Simulation summary

Si2CN4 [Aea2], interstitial Na, with the pure elements as reservoirs / HSE06 hybrid DFT (remark: a lower state may be missing; not checked against measurements) / ΔHf (EF = E_VBM + Eg/2) -0.50 eV / most stable charge state with the Fermi level at midgap 1 e / formation energy E_f of the defect with charge +1 for a Fermi level at the top of the valence band -3.41 eV
Ta3N5 [Cmcm], C on Ta's site, on the 8f site with 6 N neighbours at a mean 2.09 Å, with the pure elements as reservoirs / rev-vdW-DF2 with HSE06 band edges (remark: not checked against measurements) / ΔHf (EF = E_VBM + Eg/2) 5.96 eV / most stable charge state with the Fermi level at midgap -1 e
cubic aluminum arsenide, B substitutional on As (B_As), Δμi = 0 for all elements, relative to the elemental phases / HSE06 hybrid DFT (remark: not checked against measurements) / ΔHf (EF = E_VBM + Eg/2) 3.38 eV / most stable charge state with the Fermi level at midgap -2 e / formation energy E_f of the defect with charge 0 for a Fermi level at the top of the valence band 4.31 eV / formation energy E_f of the defect with charge -1 for a Fermi level at the top of the valence band 4.66 eV / formation energy E_f of the defect with charge -2 for a Fermi level at the top of the valence band 5.46 eV
3C-silicon carbide, Pt substitutional on C (Pt_C), Δμi = 0 for all elements, relative to the elemental phases / HSE06 hybrid DFT (remark: a hybrid suits this metal reservoir poorly; not checked against measurements) / ΔHf (EF = E_VBM + Eg/2) 2.97 eV / most stable charge state with the Fermi level at midgap 2 e / formation energy E_f of the defect with charge +2 for a Fermi level at the top of the valence band 0.74 eV / formation energy E_f of the defect with charge +1 for a Fermi level at the top of the valence band 2.57 eV / formation energy E_f of the defect with charge 0 for a Fermi level at the top of the valence band 4.59 eV
zinc-blende gallium antimonide [F4̄3m], Er substitutional on Ga (Er_Ga), Δμi = 0 for all elements, relative to the elemental phases / HSE06 hybrid DFT (remark: an unsure finite-size correction; the guest's 4f shell is frozen; not checked against measurements) / ΔHf (EF = E_VBM + Eg/2) 0.18 eV / most stable charge state with the Fermi level at midgap 0.00 e / formation energy E_f of the defect with charge 0 for a Fermi level at the top of the valence band 0.18 eV
indium gallium zinc oxide [R3m], Co substitutional on Zn (Co_Zn), Δμi = 0 for all elements, relative to the elemental phases / HSE06 hybrid DFT (remark: a hybrid suits this metal reservoir poorly; not checked against measurements) / ΔHf (EF = E_VBM + Eg/2) -0.18 eV / most stable charge state with the Fermi level at midgap 1 e / formation energy E_f of the defect with charge +2 for a Fermi level at the top of the valence band -1.84 eV / formation energy E_f of the defect with charge +1 for a Fermi level at the top of the valence band -1.70 eV / formation energy E_f of the defect with charge 0 for a Fermi level at the top of the valence band -0.08 eV
InAl7N8 [Cm], As on In's site, an ordered alloy, with the pure elements as reservoirs / rev-vdW-DF2 with HSE06 band edges (remark: not checked against measurements) / ΔHf (EF = E_VBM + Eg/2) 0.78 eV / most stable charge state with the Fermi level at midgap 2 e
ceria (CeO₂), interstitial Cl (Clᵢ), Δμi = 0 for all elements, relative to the elemental phases / r2SCAN with HSE06 band edges (remark: a lower state may be missing; not checked against measurements) / ΔHf (EF = E_VBM + Eg/2) 3.67 eV / most stable charge state with the Fermi level at midgap -1 e
2H-tungsten diselenide, Sb substitutional on W (Sb_W), Δμi = 0 for all elements, relative to the elemental phases / r2SCAN+rVV10 with HSE06 band edges (remark: not checked against measurements) / ΔHf (EF = E_VBM + Eg/2) 4.43 eV / most stable charge state with the Fermi level at midgap -1 e
zinc-blende BP [F-43m], interstitial Na, with the pure elements as reservoirs / rev-vdW-DF2 with HSE06 band edges (remark: a lower state may be missing; not checked against measurements) / ΔHf (EF = E_VBM + Eg/2) 5.33 eV / most stable charge state with the Fermi level at midgap 1 e
anatase titanium dioxide, interstitial Zn (Znᵢ), Δμi = 0 for all elements, relative to the elemental phases / HSE06 hybrid DFT (remark: a lower state may be missing; not checked against measurements) / ΔHf (EF = E_VBM + Eg/2) -2.29 eV / most stable charge state with the Fermi level at midgap 2 e / formation energy E_f of the defect with charge +2 for a Fermi level at the top of the valence band -5.97 eV
monoclinic zirconia [P2₁/c], interstitial As (Asᵢ), best-case growth conditions for incorporation, μ_As = 0 eV with the elemental standard state as zero / r2SCAN with HSE06 band edges (remark: a lower state may be missing; not checked against measurements) / ΔHf (EF = E_VBM + Eg/2) 3.73 eV